Formula, Space group, System, Functional, Remark, Result
Cd₄Se₃Te, Pc, "I-for-Te substitution (ITe), 1-in-4 replacement", r2SCAN meta-GGA, -, lattice constant a 8.487 Å; lattice constant b 7.699 Å; lattice constant c 8.467 Å; mean distance from the doped site to its 4 nearest neighbours 3.052 Å; change in volume per atom 1.749 %
Cu₂ZnAlSe₄, I-42m, "neutral native Se interstitial (Seᵢ), supercell of 32 atoms", r2SCAN meta-GGA, -, largest shift of a host atom 0.998 Å
Ca5Sn2Sb, I4/mcm, -, HSE06 hybrid DFT, -, density of states within about 0.4 eV of the Fermi level 0.245 states/eV per atom
Al₆PAs₃Sb₂, P3m1, "neutral Sb vacancy (VSb) (site 1 of 2), 48-atom supercell, referenced to the pure elements", AM05, doubtful: it includes the strain energy of another functional's geometry, formation energy 2.73 eV
Mg2Ga5, I4/mmm, "neutral Ga vacancy (8-fold site), 28-atom cell, Mg-rich", optPBE-vdW, doubtful: it includes the strain energy of another functional's geometry, formation energy 0.70 eV
CdZn₃S₃Te, P3m1, "neutral Zn vacancy (VZn) (site 4 of 6), 48-atom supercell, referenced to the pure elements", MACE-MPA-0 (machine-learned potential), -, formation energy 3.24 eV
Ba₄FeBi₃O₁₂, Im-3m, "neutral O vacancy (VO) (next to 2 Bi), supercell of 40 atoms", optPBE-vdW, doubtful, spin polarisation near the Fermi level -27.53 %; net spin moment of the cell 7.876 μB
CsMoO₃(110) slab, P2₁/m, 8.0-Å-thick slab, r2SCAN+rVV10, doubtful: it includes the strain energy of another functional's geometry, surface energy 0.38 J/m2
BaPd₂Au(10-10) slab, R-3m, 4.0-Å-thick slab, r2SCAN meta-GGA, -, mean distance to the nearest neighbour 2.760 Å; distance between the film's outermost nuclei 3.231 Å; shortest distance between two atoms 2.677 Å
NaReF₆, Fm-3m, -, DFT (PBEsol), -, density of states within about 0.4 eV of the Fermi level 0.517 states/eV per atom; spin polarisation near the Fermi level 99.91 %; largest spin moment on one atom 1.078 μB
AlB₂P₂Sb, P3m1, -, r2SCANh, -, volume 16.7 Å³/atom
In₄Se₃S, P2/m, "atomically thin sheet, 1L", HSE12s, -, mean electron effective mass 0.21 m_e
BaTi₄S₈, R-3m, -, HSE12s, -, density of states within about 0.4 eV of the Fermi level 0.392 states/eV per atom; shear modulus (Hill average) 28.55 GPa; Young's modulus (Hill average) 71.08 GPa; elastic constant C11 124.7 GPa; elastic constant C12 26.45 GPa; elastic constant C13 18.26 GPa
K₂FeCuC₆N₆, P-1, -, MS0, -, largest spin moment on one atom 0.730 μB
Ti3Ir2In3, P-62m, "Mo substituting for Ti, 1 in 9", r2SCAN meta-GGA, -, lattice constant a 7.361 Å; lattice constant c 2.990 Å; mean distance from the doped site to its 12 nearest neighbours 2.893 Å; change in volume per atom -0.360 %
1T-HfTe2, P-3m1, "Pt substituting for Hf, 1 in 9", SOGGA, doubtful: it includes the strain energy of another functional's geometry, substitution energy 2.21 eV